{"compound": "CaIr2In5 intermetallic", "space_group": "Immm, orthorhombic", "method": "r2SCAN", "ω_p [eV]": 4.12, "Fermi velocity v_F (rms) [×10⁵ m/s]": 5.97, "product of resistivity and mean free path [×10⁻¹⁶ Ω m²]": 18.2, "minimum plasma frequency [eV]": 3.73, "maximum plasma frequency [eV]": 4.71, "resistivity–mean free path product along the best axis [×10⁻¹⁶ Ω m²]": 14.1}
{"compound": "radium lanthanum cobalt sulfide (RaLa2CoS5)", "space_group": "I4/mcm, tetragonal", "method": "r2SCAN", "CBM effective mass [m_e]": 3.70}
{"compound": "GeLaPRh2", "space_group": "P4/nmm, tetragonal", "method": "r2SCAN", "mean atoms-in-molecules (AIM) charge on La [e]": 1.58, "mean atoms-in-molecules (AIM) charge on Rh [e]": -0.57, "mean atoms-in-molecules (AIM) charge on Ge [e]": 0.04, "mean atoms-in-molecules (AIM) charge on P [e]": -0.48}
{"compound": "Cs4UO5", "space_group": "I4/m", "method": "r2SCAN", "nearest-neighbour U–O distance [angstrom]": 2.00, "nearest-neighbour Cs–O distance [angstrom]": 2.79}
{"compound": "MnCu5Sn2 intermetallic", "space_group": "P4/mmm, tetragonal", "method": "r2SCAN", "B_0 [GPa]": 114}
{"compound": "SrNiPtGe2", "space_group": "I-4m2", "method": "r2SCAN", "4p orbital population per Ge atom (occupied states)": 3.2, "barycentre of the filled part of the Ge 4p band referenced to the Fermi energy [eV]": -3.44}
{"compound": "Ba2FH3", "space_group": "Pmc21, orthorhombic", "method": "r2SCAN shifted to the HSE06 gap", "n_a(589 nm)": 1.87, "refractive index n_b at 589 nm": 1.91, "c-axis refractive index at 589 nm": 1.89}
{"compound": "AsS3Y", "space_group": "Ama2, orthorhombic", "method": "r2SCAN+rVV10 shifted to the HSE06 gap", "n_a(589 nm)": 2.57, "refractive index n_b at 589 nm": 2.77, "c-axis refractive index at 589 nm": 2.75}
{"compound": "lanthanum tantalum nitride (LaTaN2)", "space_group": "R-3m, rhombohedral", "method": "r2SCAN", "daylight transmittance of a 10 nm film [%]": 50, "spectral width of the indefinite-permittivity range [eV]": 0.00, "mean imaginary part of the interband dielectric function from 800 to 2500 nm": 25}
{"compound": "CoAgSn4 intermetallic", "space_group": "C2/c, monoclinic", "method": "r2SCAN", "calculated band gap [eV]": 0.00}
{"compound": "SrSb2Te4", "space_group": "Cmcm", "method": "r2SCAN+rVV10", "volume per atom [Å³/atom]": 34.0}
{"compound": "PdAuAl4 intermetallic", "space_group": "P4/mmm, tetragonal", "method": "r2SCAN", "perceptual lightness L*": 89, "CIELAB a* (+ red, − green)": -2, "b*": 60, "colour coordinate C* (CIELAB)": 60}
{"compound": "sodium neptunium selenide (NaNpSe2)", "space_group": "R-3m, rhombohedral", "method": "r2SCAN+rVV10", "mean atoms-in-molecules (AIM) charge on Na [e]": 0.86, "mean atoms-in-molecules (AIM) charge on Np [e]": 1.78, "mean atoms-in-molecules (AIM) charge on Se [e]": -1.32}
{"compound": "Na2LiTiF6", "space_group": "P21/c", "method": "r2SCAN+U shifted to the HSE06 gap", "long-wavelength index of refraction": 1.44, "ε_∞": 2.08, "n(589 nm)": 1.45, "double refraction at long wavelengths": 0.009, "Δn at 589 nm": 0.009, "ν_d": 75}
{"compound": "calcium nickel gallium silicide (Ca2Ni3GaSi4)", "space_group": "P-4m2, tetragonal", "method": "r2SCAN", "optical absorption per unit volume of a small spherical particle in water between 400 and 700 nm [μm²/μm³]": 21, "optical absorption per unit volume of a small spherical particle in water between 700 and 1350 nm [μm²/μm³]": 7.3}
{"compound": "nickel ruthenium antimonide (NiRuSb6)", "space_group": "C2/m, monoclinic", "method": "r2SCAN", "volume per atom [Å³/atom]": 24.6}
{"compound": "IrIn3Sn", "space_group": "C2/m", "method": "r2SCAN", "ω_p [eV]": 4.54, "Fermi velocity v_F (rms) [×10⁵ m/s]": 6.18, "product of resistivity and mean free path [×10⁻¹⁶ Ω m²]": 16.2, "minimum plasma frequency [eV]": 3.69, "maximum plasma frequency [eV]": 5.28, "resistivity–mean free path product along the best axis [×10⁻¹⁶ Ω m²]": 12.6}
{"compound": "VCo3Al2", "space_group": "P4/mmm", "method": "r2SCAN", "nearest-neighbour V–Co distance [angstrom]": 2.45, "nearest-neighbour Co–Al distance [angstrom]": 2.46}
{"compound": "C10H10F6O", "space_group": "P-1, triclinic", "method": "r2SCAN+rVV10", "electron effective mass in a direction tilted 4 degrees from the a axis [m_e]": 2.8, "electron effective mass at 6° from the b axis [m_e]": 12}
{"compound": "strontium copper fluoride (SrCu7F12)", "space_group": "Im-3, cubic", "method": "r2SCAN", "total magnetic moment per atom [μ_B/atom]": 0.15}
{"compound": "C6H12N4OS", "space_group": "P-1, triclinic", "method": "r2SCAN+rVV10", "DOS effective mass m_d* of the conduction band [m_e]": 8.0, "effective conduction band density of states (300 K) [cm^-3]": 5.7e+20, "CB1–CB2 separation [eV]": 0.03, "effective mass of a hole (m*_h) [m_e]": 6.9, "m_h* (DOS) [m_e]": 7.5, "effective density of states in the valence band at room temperature [cm^-3]": 5.1e+20}
{"compound": "La2Te2S", "space_group": "Ibam", "method": "r2SCAN+rVV10", "DOS effective mass m_d* of the conduction band [m_e]": 0.49, "effective conduction band density of states (300 K) [cm^-3]": 8.5e+18, "CB1–CB2 separation [eV]": 0.95, "effective mass of a hole (m*_h) [m_e]": 0.43, "m_h* (DOS) [m_e]": 0.55, "effective density of states in the valence band at room temperature [cm^-3]": 1e+19}
{"compound": "La6Ge3TeSe2", "space_group": "C2/m", "method": "r2SCAN+rVV10", "enthalpy of formation [eV atom⁻¹]": -1.60}
{"compound": "Ba2InSbTe5", "space_group": "Pnma, orthorhombic", "method": "r2SCAN+rVV10", "B_0 [GPa]": 33}